Calculated properties

r²SCAN+rVV10 run on IrCd7Zn8Sn16Sb32 (P-4) finished: density = 5.84 g/cm³, energy above competing phases = 45 meV/atom, cohesive energy = 2.78 eV/atom, states at Fermi level = 0.17 per eV per atom